First-principles data

Task: estimate the HSE06+SOC result for conduction electrons in Ge1 O5 Sc2 in C2/c, No. 15.
Answer: Seebeck coefficient at 300 K and a carrier concentration of 1e+21 cm⁻³ -29 uV/K

Q: What does HSE06+SOC give for conduction electrons in Fe1 S6 Ta2 in Cm, No. 8?
A: The Seebeck coefficient at 300 K and a carrier concentration of 1e+18 cm⁻³ is -682 uV/K, the Seebeck coefficient at 300 K and a carrier concentration of 1e+19 cm⁻³ is -485 uV/K, the Seebeck coefficient at 300 K and a carrier concentration of 1e+20 cm⁻³ is -300 uV/K and the Seebeck coefficient at 300 K and a carrier concentration of 1e+21 cm⁻³ is -146 uV/K.

Task: estimate the r2SCAN+SOC result for p-type transport in Ag1 Se3 Te1 in C2/m, No. 12 (remark: The undoped crystal's own electrons and holes change the coefficient by 10 μV/K or more up to 10²⁰ per cm³ at 300 K, up to 10²⁰ at 600 K and up to 10²¹ at 900 K, and the second set's often at heavier doping and lower temperature too. Those values, of which some even have their sign reversed, hang on the overlap, and on giving electrons and holes the same relaxation time. r2SCAN can close a real gap. HSE06 gives these bands a gap of 0.16 eV).
Answer: Seebeck coefficient at 300 K and a carrier concentration of 1e+19 cm⁻³ -10 uV/K

Task: estimate the HSE06+SOC result for electrons in SO3 in P21/c.
Answer: Seebeck coefficient at 300 K and a carrier concentration of 1e+21 cm⁻³ -23 uV/K

Q: What does HSE06+SOC give for electrons in MgTiSiO5 in Cc?
A: The Seebeck coefficient at 300 K and a carrier concentration of 1e+18 cm⁻³ is -682 uV/K, the Seebeck coefficient at 300 K and a carrier concentration of 1e+19 cm⁻³ is -484 uV/K, the Seebeck coefficient at 300 K and a carrier concentration of 1e+20 cm⁻³ is -291 uV/K and the Seebeck coefficient at 300 K and a carrier concentration of 1e+21 cm⁻³ is -128 uV/K.

Task: estimate the r2SCAN+SOC result for conduction electrons in α-iron tetraphosphide (remark: The undoped crystal's own electrons and holes change the coefficient by 10 μV/K or more up to 10¹⁸ per cm³ at 900 K, and the second set's often at heavier doping and lower temperature too. Those values hang on the gap, and on giving electrons and holes the same relaxation time. r2SCAN usually makes a gap too narrow).
Answer: Seebeck coefficient at 300 K and a carrier concentration of 1e+21 cm⁻³ -88 uV/K

Task: estimate the HSE06+SOC result for p-type transport in Ge1 O6 Se2 in P21/c, No. 14 (remark: The holes are so heavy that they may hop rather than move in bands, which the calculation assumes).
Answer: Seebeck coefficient at 300 K and a carrier concentration of 1e+18 cm⁻³ 749 uV/K, Seebeck coefficient at 300 K and a carrier concentration of 1e+19 cm⁻³ 551 uV/K, Seebeck coefficient at 300 K and a carrier concentration of 1e+20 cm⁻³ 354 uV/K and Seebeck coefficient at 300 K and a carrier concentration of 1e+21 cm⁻³ 168 uV/K

Q: What does HSE06+SOC give for conduction electrons in As1 Cu1 Si1 Zr1 in P4/nmm, No. 129?
A: The Seebeck coefficient at 300 K and a carrier concentration of 1e+18 cm⁻³ is -6 uV/K, the Seebeck coefficient at 300 K and a carrier concentration of 1e+19 cm⁻³ is -6 uV/K and the Seebeck coefficient at 300 K and a carrier concentration of 1e+20 cm⁻³ is -5 uV/K.

Q: What does HSE06+SOC give for conduction electrons in ordered GeTe0.5Se0.5 in Pmc21, No. 26?
A: The Seebeck coefficient at 300 K and a carrier concentration of 1e+19 cm⁻³ is -239 uV/K.

Task: estimate the r2SCAN+SOC result for p-type transport in Bi4 Ge1 S1 Te6 in P-3m1, No. 164 (remark: The undoped crystal's own electrons and holes change the coefficient by 10 μV/K or more up to 10¹⁹ per cm³ at 300 K, up to 10²⁰ at 600 K and up to 10²⁰ at 900 K, and the second set's often at heavier doping and lower temperature too. Those values, of which some even have their sign reversed, hang on the gap, and on giving electrons and holes the same relaxation time. r2SCAN can close a real gap. HSE06 gives these bands a gap of 0.06 eV).
Answer: Seebeck coefficient at 300 K and a carrier concentration of 1e+18 cm⁻³ 11 uV/K and Seebeck coefficient at 300 K and a carrier concentration of 1e+21 cm⁻³ 0 uV/K

Task: estimate the r2SCAN+SOC result for electrons in BaAl2Ge2 in Pnma (remark: The undoped crystal's own electrons and holes change the coefficient by 10 μV/K or more up to 10²⁰ per cm³ at 300 K, up to 10²⁰ at 600 K and up to 10²⁰ at 900 K, and the second set's often at heavier doping and lower temperature too. Those values hang on the overlap, and on giving electrons and holes the same relaxation time. r2SCAN can close a real gap. HSE06 gives these bands no gap).
Answer: Seebeck coefficient at 300 K and a carrier concentration of 1e+18 cm⁻³ -7 uV/K

Q: What does HSE06+SOC give for p-type transport in Ba2 Ni3 O8 in C2/m, No. 12?
A: The Seebeck coefficient at 300 K and a carrier concentration of 1e+18 cm⁻³ is 711 uV/K, the Seebeck coefficient at 300 K and a carrier concentration of 1e+19 cm⁻³ is 512 uV/K, the Seebeck coefficient at 300 K and a carrier concentration of 1e+20 cm⁻³ is 314 uV/K and the Seebeck coefficient at 300 K and a carrier concentration of 1e+21 cm⁻³ is 123 uV/K.

Q: What does HSE06+SOC give for electrons in HfSiTe in P4/nmm?
A: The Seebeck coefficient at 300 K and a carrier concentration of 1e+18 cm⁻³ is -1 uV/K, the Seebeck coefficient at 300 K and a carrier concentration of 1e+19 cm⁻³ is -1 uV/K, the Seebeck coefficient at 300 K and a carrier concentration of 1e+20 cm⁻³ is -1 uV/K and the Seebeck coefficient at 300 K and a carrier concentration of 1e+21 cm⁻³ is 0 uV/K.

Task: estimate the r2SCAN+SOC result for p-type transport in In4 Ir1 Sr1 in Pmma, No. 51 (remark: The undoped crystal's own electrons and holes change the coefficient by 10 μV/K or more up to 10²¹ per cm³ at 300 K, up to 10²¹ at 600 K and up to 10²¹ at 900 K, and the second set's often at heavier doping and lower temperature too. Those values hang on the overlap, and on giving electrons and holes the same relaxation time).
Answer: Seebeck coefficient at 300 K and a carrier concentration of 1e+18 cm⁻³ 2 uV/K, Seebeck coefficient at 300 K and a carrier concentration of 1e+19 cm⁻³ 2 uV/K, Seebeck coefficient at 300 K and a carrier concentration of 1e+20 cm⁻³ 2 uV/K and Seebeck coefficient at 300 K and a carrier concentration of 1e+21 cm⁻³ 2 uV/K

Q: What does r2SCAN+SOC give for holes in Y2S3 in Pnma (remark: The undoped crystal's own electrons and holes change the coefficient by 10 μV/K or more up to 10¹⁸ per cm³ at 900 K, and the second set's often at heavier doping and lower temperature too. Those values hang on the gap, and on giving electrons and holes the same relaxation time. r2SCAN usually makes a gap too narrow. HSE06 gives these bands a gap of 1.44 eV)?
A: The Seebeck coefficient at 300 K and a carrier concentration of 1e+21 cm⁻³ is 32 uV/K.

Q: What does HSE06+SOC give for p-type transport in indium fluoride in R-3c, No. 167?
A: The Seebeck coefficient at 300 K and a carrier concentration of 1e+21 cm⁻³ is 169 uV/K.